Calculated properties

| crystal | symmetry | case | theory | remark | result |
|---|---|---|---|---|---|
| Rb2VSe5(001) surface | No. 5 | d_slab = 4.9 Å | PBEsol | not the ground state | highest spin moment of any atom 0.972 Bohr magnetons |
| K2Sc2TeSeS2 | Cm | - | MACE-MPA-0 (machine-learned potential) | - | aggregate shear-wave velocity VS 2.503 km/s; θD^el 277.3 K |
| MgSc2MoO6 | R3 | - | BEEF-vdW | - | highest spin moment of any atom 1.577 Bohr magnetons |
| Nb2W2Mo3C7 | No. 156 | phosphorus incorporated on the carbon sublattice (site 1 of 7), P doping level: 4.76% | r²SCAN | - | electronic DOS in a window of about ±0.4 eV centered on the Fermi energy 0.329 states/eV per atom |
| InGaNAs | No. 160 | - | PBEsol | - | min. optical phonon freq. at Γ (imag. as negative) 31.76 1/cm |
| SrGa2Al(010) surface | No. 62 | d_slab = 10.4 Å | r²SCAN+D3(BJ) | - | work function 3.67 eV |
| InGaTe3 | No. 1 | neutral gallium on the indium site, cell size N_atoms = 30 | HSE06 | - | computed largest spacing between adjacent energy levels near the Fermi level 1.027 eV; computed energy separation between the highest filled and lowest empty states 1.027 eV |
| La2CrO6(001) surface | No. 15 | d_slab = 12.0 Å | BEEF-vdW | doubtful: it includes the strain energy of another functional's geometry | surface energy per unit area 0.64 J/m^2 |
| YGaF6 | No. 225 | - | BLYP | - | conduction-band effective mass 0.64 m_0 |
| Sc4Ag2ZnGa | No. 166 | magnesium incorporated on the scandium sublattice (next to 4 Ag, 3 Ga and 1 Zn), 1-in-16 replacement | r²SCAN | - | lattice constant a 4.772 Å; unit-cell edge length c 23.45 Å; average distance from the impurity site to the 8 nearest atoms 2.940 Å; per-atom volume change ΔV/V0 -0.533 % |
| rutile VO2 | - | - | HISS | - | highest spin moment of any atom 0.878 Bohr magnetons |
| SnGe | No. 8 | - | r²SCAN | - | electronic DOS in a window of about ±0.4 eV centered on the Fermi energy 0.073 states/eV per atom |
| Au3InGaSb(001) surface | No. 11 | d_slab = 8.1 Å | rev-vdW-DF2 | doubtful: it includes the strain energy of another functional's geometry | surface energy per unit area 0.73 J/m^2 |
| ScNbGe | P4/nmm | (001) surface, 7.4 Å film | HSE06 | - | work function 2.45 eV |
| InAl3As2Sb2 | P3m1 | (11-20) surface, 8.5 Å film | HSE03 | - | ionization potential 5.24 eV |
| CeCu2Si2 | - | (100) film, about 8 Å thick | HSE12s | - | computed band gap Eg 0.00 eV |
| FeCo7 | No. 187 | - | EAM (force field) | - | Voigt–Reuss–Hill shear modulus 59.88 GPa; Hill Young's modulus EH 161.7 GPa; C11 249.1 GPa; C12 160.5 GPa; C13 113.7 GPa; C33 347.8 GPa |
| YPtSn | No. 157 | lanthanum incorporated on the yttrium sublattice, 1-in-9 replacement | LDA | doubtful: it includes the strain energy of another functional's geometry | energy of substitution 0.28 eV |
| Ga5AlN2As4 | No. 8 | carbon incorporated on the nitrogen sublattice (site 1 of 2), 1-in-6 replacement | r²SCAN+D4 | - | energy of substitution 1.68 eV |
| Y2Pd5Cu5 | No. 47 | platinum incorporated on the palladium sublattice (next to 4 Cu, 5 Pd and 3 Y), 1-in-10 replacement | r²SCAN | - | lattice constant a 4.320 Å; b lattice parameter 5.001 Å; unit-cell edge length c 8.927 Å; average distance from the impurity site to the 12 nearest atoms 2.788 Å; per-atom volume change ΔV/V0 0.164 % |
| CrPd2O6 | - | two-dimensional (2D) nanosheet | PBEsol+U | - | EA 7.47 eV |
| ScZn3InO6 | R3m | Al substituting for Zn (site 3 of 3), 1 in 9 | PBEsol | - | energy of substitution -2.74 eV |
| Sc2CrF8 | C2/m | (110) surface, 5.1 Å film | HISS | - | highest spin moment of any atom 3.334 Bohr magnetons |
| V2Sn3Te10 | No. 12 | - | HSE06 | - | electronic DOS in a window of about ±0.4 eV centered on the Fermi energy 0.412 states/eV per atom; spin polarisation near the Fermi level 0.82 %; highest spin moment of any atom 1.807 Bohr magnetons |
| Fr3K2AgSb2 | No. 166 | tellurium incorporated on the antimony sublattice, 1-in-8 replacement | PET-MAD-S 1.6 (machine-learned potential) | - | energy of substitution -0.84 eV |
| MgPbSnS3 | No. 156 | aluminum incorporated on the tin sublattice, 1-in-4 replacement | PBEsol | - | energy of substitution -0.15 eV |
| Cu4Al3GaSe2Te6 | No. 1 | - | r²SCAN | doubtful: the gap is so narrow that the bands may be inverted | conduction-band effective mass 0.13 m_0 |
| Pb4SnSTe4 | No. 8 | antimony incorporated on the tellurium sublattice (site 4 of 4), 1-in-12 replacement | LDA | - | energy of substitution 1.00 eV |
| Pb3Sn3S4Se2 | P-1 | Ga substituting for Sn (next to 3 S and 3 Se), 1 in 9 | HSE06 | - | computed energy separation between the highest filled and lowest empty states 0.000 eV |
| U2Co3Si | No. 194 | nickel incorporated on the cobalt sublattice, Ni doping level: 16.7% | r²SCAN | - | electronic DOS in a window of about ±0.4 eV centered on the Fermi energy 0.937 states/eV per atom; spin polarisation near the Fermi level 19.48 % |
| CoGeTe(001) surface | No. 61 | d_slab = 5.5 Å | HISS+SOC | - | ionization potential 5.51 eV |
| Hf2AgCu | No. 99 | - | PBEsol | - | computed band gap Eg 0.00 eV |